DFT results

| Formula | Symmetry | System | Method | Remark | net magnetic moment μ [μB per atom] |
|---|---|---|---|---|---|
| Ba6RuOsN6O | R3 | - | DFT-HSE06 | - | 0.1 |
| FeRh5Ga4 | P4/mmm | - | DFT-r2SCAN | - | 0.4 |
| NpOI | P4/nmm | sheet, 1 layer | LDA+U | - | 1.3 |
| NaCuF3(001) slab | Pnma | film thickness 8.1 Å | DFT-r2SCAN | doubtful: two programs disagree under PBEsol | 0.2 |
| ZrCo4P2(001) slab | P4_2/mnm | film thickness 5.2 Å | DFT-HSE06 | - | 1.0 |
| NiGaO3(001) slab | R-3 | film thickness 8.8 Å | DFT-r2SCAN | - | 0.2 |
| IrNi4(110) slab | I4/m | film thickness 11.9 Å | optPBE-vdW | - | 0.2 |
| LuVO3 | Pnma | - | rMS-RPBEl | - | 0.4 |
| ZnVO3 | P-1 | - | r2SCAN+rVV10 | - | 0.2 |
| IrCo(10-10) slab | P-3m1 | film thickness 6.9 Å | DFT-HSE06 | - | 1.1 |
| Ba3FeNb2O9 | P-3m1 | - | AM05 | - | 0.1 |
| BaCo2F6 | P-31m | - | DFT-PBEsol | - | 0.7 |
| Mn2Ga5(100) slab | P4/mbm | film thickness 4.3 Å | DFT-PBEsol | - | 0.5 |
| Mn2FeB2(101) slab | P4/mbm | film thickness 5.1 Å | DFT-HSE06 | - | 1.7 |
| Co3Ni2Ag3 | Cmmm | - | DFT-r2SCAN | - | 0.9 |
| ZrU3S4Se4 | Pm | - | DFT-r2SCAN | - | 0.5 |
| K3CrH6(110) slab | Fm-3m | film thickness 11.9 Å | BLYP | - | 0.3 |
| Rb2RuI6(111) slab | Fm-3m | film thickness 12.7 Å | WC | - | 0.2 |
| Co2CuAg4Al | P4mm | - | DFT-PBEsol | - | 0.2 |
| Tl2MnSnCl6(11-20) slab | R-3 | film thickness 11.1 Å | HSE12 | not the ground state | 0.5 |
| Ni8P(101) slab | I4/mmm | film thickness 9.4 Å | HSE12s | doubtful: the cells may be in different spin or electronic states, so their differences needn't come from the stated change | 0.8 |
| PtNiO2(11-20) slab | R-3m | film thickness 5.7 Å | DFT-HSE06 | not the ground state | 0.2 |
| UFe4Sn2(100) slab | P4_2/mnm | film thickness 7.1 Å | DFT-PBEsol | - | 0.7 |
| MnAl(110) slab | Pm-3m | film thickness 14.4 Å | DFT-r2SCAN | - | 1.7 |